We ran HSEsol on a complex of Li at an interstitial site and a substitutional Al impurity at the Si site in quartz (SiO2) (space group P3221) (in its lowest form at each charge) (remark: not checked against measurements) and found that its relaxation volume in charge state 0 is 16.1 Å³, its formation energy sensitivity to equibiaxial tensile strain in the (001) plane for the defect with charge 0, ∂E_form/∂ε is -73 meV/%, its minimum ∂E_form/∂ε over orientations, uniaxial tension along [100] with lateral relaxation, charge state 0 is -42 meV/% and its strain derivative of the defect formation energy for uniaxial stress along [100] (tensile strain positive), charge state 0, maximum over defect orientations is -12 meV/%.
When a complex of a substitutional Ta impurity at the Hf site and a substitutional Al impurity at the Zr site in HfZrO4 (space group Pc) (an ordered alloy, in its lowest form at each charge) is calculated with DD-r2SCAN (remark: not checked against measurements), the ΔV_rel (q = -1, E_F = E_V) is -5.0 Å³ and the charge-state -1 relaxation volume, Fermi level pinned to the conduction band edge is -7.2 Å³.
When Ca on Al's site next to a vacancy of O in α-Al2O3 (space group R-3c) (in its lowest form at each charge) is calculated with DD-r2SCAN (remark: not checked against measurements), the relaxation volume in charge state 0 is 8.7 Å³.
When a complex of Zn at a substitutional site and Zn at a substitutional site in Si-I (in its lowest form at each charge) is calculated with DD-r2SCAN, the ΔV_rel (q = -2, E_F = E_V) is 5.9 Å³, the charge-state -2 relaxation volume, Fermi level pinned to the conduction band edge is 11.3 Å³, the change in formation energy per unit tensile biaxial strain in the (001) plane for charge state -2 with the Fermi level at the valence band maximum is -46 meV/%, the strain sensitivity of the defect formation energy under [110] uniaxial tensile stress, signed minimum over orientations (q = -2, Fermi level at VBM) is -69 meV/% and the strain coefficient of the formation energy (tension positive) for uniaxial loading along [110] with free lateral relaxation, most positive over orientations, charge -2, Fermi level at E_V is 27 meV/%.